First-principles data

Within r²SCAN, tetragonal RuRh3Sn8 [P422] is found to have a volume per atom of 19.7 Å³ per atom.

trigonal Al2PAs [P3m1] (+3% [0001] uniaxial strain) was studied in LDA, where its volume per atom equals 21.6 Å³ per atom.

rhombohedral NiZrO3 [R-3] (+1% equibiaxial strain in (10-10)) was studied in r²SCAN+rVV10, where its volume per atom equals 11.4 Å³ per atom.

trigonal In2Al4N5P [P3m1] was studied in HSE06, where its volume per atom equals 13.4 Å³ per atom.